Computed values

Calculations on Ag2 Cl6 Cs1 Sb1 (space group R3) with r²SCAN+rVV10 yield an energy above the convex hull of 57 meV atom⁻¹, a cohesive energy of 2.94 eV per atom, a density of 4.04 g/cm3 and a formation energy per atom including spin-orbit coupling of -1.154 eV per atom. Calculations on As1 Li1 Na2 (space group P6₃/mmc) with r2SCAN yield an energy offset between the first and second valence bands of 0.00 eV. With r²SCAN+rVV10, we obtain for HgP2 (space group P63/mmc) an electric field gradient V_zz at P of -5.80 ×10²¹ V/m² and an EFG asymmetry parameter η at the P site of 0.00. Calculations on CaCuSn (space group Imm2) with r2SCAN yield a 3d orbital population per Cu atom (occupied states) of 9.8, a normalized first moment of the occupied Cu 3d projected density of states about E_F of -2.97 eV, a 5s orbital population per Sn atom (occupied states) of 1.6, a normalized first moment of the occupied Sn 5s projected density of states about E_F of -7.47 eV, a 5p orbital population per Sn atom (occupied states) of 3.8 and a normalized first moment of the occupied Sn 5p projected density of states about E_F of -2.27 eV. Calculations on Ca2 Ni6 P5 (space group I4/mmm) with r2SCAN yield an elastic stiffness C11 of 256 GPa, an elastic stiffness C12 of 71.4 GPa, an elastic stiffness C13 of 86.9 GPa, an elastic stiffness C33 of 242 GPa, an elastic stiffness C44 of 87.0 GPa and an elastic stiffness C66 of 55.0 GPa. With r2SCAN, we obtain for C3 N2 Nb8 (space group C2/m) a ⟨ε_2^inter⟩ (800–2500 nm) of 40. Calculations on K1 O4 Pu1 Rb1 (space group Cmcm) with r2SCAN yield a calculated E_gap of 0.69 eV. Calculations on Ag2 Ba1 Se4 Te1 (space group I222) with r²SCAN+rVV10 yield a calculated E_gap of 0.00 eV. Calculations on At6 V1 Zr1 (space group P-31m) with r²SCAN+rVV10 yield a magnetic moment per atom of 0.00 μ_B/atom. Calculations on Cs1 F1 S2 Th1 (space group P2₁/m) with r²SCAN+rVV10 yield a compression modulus of 28 GPa. With r2SCAN, we obtain for YCu9Sn2 (space group P4/mbm) a density of states at the Fermi energy including spin-orbit interaction of 0.21 per eV per atom. Calculations on Co4 Ga1 Hf1 (space group F-43m) with r2SCAN yield a logarithmic derivative of the magnetic moment with respect to volume of 3.17 and a K of 127 GPa. Calculations on CaIrPtSi2 (space group I-4m2) with r2SCAN yield an elastic stiffness C11 of 253 GPa, an elastic stiffness C12 of 104 GPa, an elastic stiffness C13 of 99.7 GPa, an elastic stiffness C33 of 234 GPa, an elastic stiffness C44 of 89.7 GPa and an elastic stiffness C66 of 115 GPa. With r2SCAN, we obtain for Er3 Fe1 Ge3 (space group Cmcm) an elastic stiffness C44 of 50.1 GPa, an elastic stiffness C55 of 71.4 GPa and an elastic stiffness C66 of 55.5 GPa. With r2SCAN, we obtain for Ag12 Al5 Ca2 (space group R-3m) an imaginary part of the interband dielectric function at 0.5 eV of 92, an imaginary part of the interband dielectric function at 0.75 eV of 90, an imaginary part of the interband dielectric function at 1 eV of 70, an imaginary part of the interband dielectric function at 1.25 eV of 43, an imaginary part of the interband dielectric function at 1.5 eV of 28 and an imaginary part of the interband dielectric function at 2 eV of 12. With r2SCAN, we obtain for Ag2 Cr2 S6 Sb1 (space group C2/m) a density of 4.21 g/cm3.